DFT results

Crystal; Symmetry; Method; Volume [Å³ per atom]
Na4UMo4O16; I41/a; r²SCAN; 15.1
Ga2SnTe; I-42d; LDA; 28.6
W2Mo; Fmmm; r²SCAN; 15.9
Hf3Al; P63/mmc; r²SCAN; 20.3
Pr2Mo4O15; P-1; HSE06; 15.9
HfVP; Pnma; r²SCAN; 14.8
SrMg3Ga2; C2/m; r²SCAN; 24.0
ordered InAs0.875P0.125; F-43m; r2SCANh; 27.9